{"formula": "WC-type molybdenum mononitride", "sg": "P-6m2", "xc": "GGA-PBE", "remark": "without LO-TO splitting", "highest-frequency Γ mode without LO–TO splitting [cm^-1]": 481}
{"formula": "ZnLa2P2Te", "sg": "P-6m2", "case": "+1.5% (0001) biaxial strain", "xc": "GGA-PBE", "remark": "without LO-TO splitting", "highest-frequency Γ mode without LO–TO splitting [cm^-1]": 414}
{"formula": "In3YAl2N6", "sg": "Cm", "xc": "PET-OMAD-S (machine-learned potential)", "remark": "without LO-TO splitting", "highest-frequency Γ mode without LO–TO splitting [cm^-1]": 686}
{"formula": "Pb4SnS5", "sg": "Immm", "xc": "PET-OMAD-S (machine-learned potential)", "remark": "without LO-TO splitting", "highest-frequency Γ mode without LO–TO splitting [cm^-1]": 214}
{"formula": "YScAl2N4", "sg": "R-3m", "xc": "PET-OMAD-S+D3(BJ) (machine-learned potential)", "remark": "without LO-TO splitting", "highest-frequency Γ mode without LO–TO splitting [cm^-1]": 725}
{"formula": "rocksalt zirconium carbide", "observed": "zone-centre TO phonon = 13 THz (zone-centre optical mode, TO and LO not distinguished)", "xc": "GGA-PBEsol", "remark": "without LO-TO splitting", "highest-frequency Γ mode without LO–TO splitting [cm^-1]": 442}
{"formula": "WO3", "sg": "P4/nmm", "xc": "GGA-PBE", "remark": "without LO-TO splitting", "highest-frequency Γ mode without LO–TO splitting [cm^-1]": 1011}
{"formula": "Al2AsSb", "sg": "P3m1", "case": "+2% biaxial strain in the (0001) plane", "xc": "GGA-PBEsol", "remark": "without LO-TO splitting", "highest-frequency Γ mode without LO–TO splitting [cm^-1]": 346}